Computed values

With PET-MAD-S 1.6 (machine-learned potential), we obtain for NbWO4 (Cmmm) (+1.5% equibiaxial strain in (001)) a lowest zone-center optical phonon frequency (negative if imaginary) of 143.2 cm⁻¹. Calculations on Ga4PN3 (P-43m) (at p = 10 GPa) with GFN1-xTB (tight binding) yield a lowest zone-center optical phonon frequency (negative if imaginary) of 94.24 cm⁻¹. With GGA-PBEsol, we obtain for Co4AlLiSe8 (F-43m) a lowest zone-center optical phonon frequency (negative if imaginary) of 97.50 cm⁻¹. With PET-OMat-S (machine-learned potential), we obtain for Ru2ThGe2 (I4/mmm) (uniaxial ε_[110] = +1.6%, ε⊥ = 0) a lowest zone-center optical phonon frequency (negative if imaginary) of 75.62 cm⁻¹. Calculations on half-Heusler BiPtDy with PET-OMat-S (machine-learned potential) yield a lowest zone-center optical phonon frequency (negative if imaginary) of 109.8 cm⁻¹. With Tersoff (force field), we obtain for zinc-blende silicon carbide (under biaxial strain of +1% in the (111) plane, other dimensions fixed) a lowest zone-center optical phonon frequency (negative if imaginary) of 960.0 cm⁻¹. Calculations on SnC7 (P-43m) with MACE-MPA-0 (machine-learned potential) yield a lowest zone-center optical phonon frequency (negative if imaginary) of 235.8 cm⁻¹. Calculations on AlSb (Pmmn) (+0.8% biaxial strain in the (100) plane) with GGA-PBE yield a lowest zone-center optical phonon frequency (negative if imaginary) of 19.32 cm⁻¹. With GGA-PBEsol, we obtain for GeC (germanium carbide) (P3m1) (-1.5% equibiaxial strain in (0001)) a lowest zone-center optical phonon frequency (negative if imaginary) of 56.92 cm⁻¹, an average high-frequency dielectric constant of 7.932, a n∞ (orientational average) of 2.816 and a linear birefringence (e-ray index minus o-ray index) of 0.085. Calculations on CuZrSi2 (P4/nmm) (-3% equibiaxial strain in (001)) with GGA-PBE yield a lowest zone-center optical phonon frequency (negative if imaginary) of 141.1 cm⁻¹. With MACE-MPA-0 (machine-learned potential), we obtain for SnMnNP (P3m1) a lowest zone-center optical phonon frequency (negative if imaginary) of 83.01 cm⁻¹. Calculations on Hg2La (P6/mmm) with revPBE+D3(BJ) yield a lowest zone-center optical phonon frequency (negative if imaginary) of 45.20 cm⁻¹. Calculations on WC-type molybdenum phosphide (-2% equibiaxial strain in (10-10)) with GGA-PBE yield a lowest zone-center optical phonon frequency (negative if imaginary) of 410.1 cm⁻¹. With SevenNet-0 (machine-learned potential), we obtain for PtIn2 (Fm-3m) (at 4 GPa) a lowest zone-center optical phonon frequency (negative if imaginary) of 116.3 cm⁻¹. Calculations on W2GeSi (P-6m2) with r²SCAN yield a lowest zone-center optical phonon frequency (negative if imaginary) of 148.0 cm⁻¹. Calculations on GaP (P63/mmc) with GFN1-xTB (tight binding) (remark: doubtful: it relaxed to a cell whose proportions differ from the given one's by over 8%) yield a lowest zone-center optical phonon frequency (negative if imaginary) of -98.32 cm⁻¹. Calculations on a two-dimensional structure of TiZrSe4 (strained +1.6% along both in-plane axes) with GGA-PBE yield a lowest zone-center optical phonon frequency (negative if imaginary) of -96.06 cm⁻¹. With GGA-PBE, we obtain for tetragonal tungsten disilicide (I4/mmm) (-1.5% equibiaxial strain in (001)) a lowest zone-center optical phonon frequency (negative if imaginary) of 270.1 cm⁻¹. Calculations on B2NP (P-4m2) with DFT-LDA yield a lowest zone-center optical phonon frequency (negative if imaginary) of 408.8 cm⁻¹. With PET-OMat-S (machine-learned potential), we obtain for Sn2CuAu (Imm2) a lowest zone-center optical phonon frequency (negative if imaginary) of 39.67 cm⁻¹. With GGA-PBEsol, we obtain for AlB2-type titanium diboride (under biaxial strain of -3% in the (11-20) plane, other dimensions fixed) a lowest zone-center optical phonon frequency (negative if imaginary) of 553.9 cm⁻¹. With GGA-PBEsol, we obtain for LiInS2 (P3m1) a lowest zone-center optical phonon frequency (negative if imaginary) of 55.23 cm⁻¹. Calculations on CuLi2I3 (P-3m1) with PET-OMat-S (machine-learned potential) yield a lowest zone-center optical phonon frequency (negative if imaginary) of -28.72 cm⁻¹. With PBE+D3(BJ), we obtain for HgZnSe2 (P3m1) a lowest zone-center optical phonon frequency (negative if imaginary) of 27.08 cm⁻¹. Calculations on PbZnSe2 (P3m1) with GGA-PBE yield a lowest zone-center optical phonon frequency (negative if imaginary) of 25.02 cm⁻¹. Calculations on BiK2SbTe4 (C2/m) with PET-OMat-S (machine-learned potential) yield a lowest zone-center optical phonon frequency (negative if imaginary) of 42.56 cm⁻¹. With PET-MAD-S 1.6 (machine-learned potential), we obtain for SrNi2As2 (I4/mmm) (+3% biaxial strain in the (001) plane) a lowest zone-center optical phonon frequency (negative if imaginary) of -78.99 cm⁻¹. Calculations on SiSnGe2O8 (Cmmm) with GGA-PBEsol yield a lowest zone-center optical phonon frequency (negative if imaginary) of 147.8 cm⁻¹, an average high-frequency dielectric constant of 4.239 and a n∞ (orientational average) of 2.059. Calculations on rock-salt magnesium selenide (Fm-3m) (uniaxial [110] strain of +1.5%) with r²SCAN yield a lowest zone-center optical phonon frequency (negative if imaginary) of 169.7 cm⁻¹, an average high-frequency dielectric constant of 5.760 and a n∞ (orientational average) of 2.400. As measured, unstrained MgSe (rock salt, Fm-3m) has an electronic permittivity of 5.9 and a refractive index of 2.44 (at 589 nm). With r²SCAN, we obtain for a two-dimensional structure of TaTeSe a lowest zone-center optical phonon frequency (negative if imaginary) of -100.8 cm⁻¹. Calculations on SiGe (P21/m) (-2% equibiaxial strain in (001)) with Tersoff (force field) yield a lowest zone-center optical phonon frequency (negative if imaginary) of 126.1 cm⁻¹. With PET-OMat-S (machine-learned potential), we obtain for Ir3PtGe4 (Pm) a lowest zone-center optical phonon frequency (negative if imaginary) of 66.06 cm⁻¹.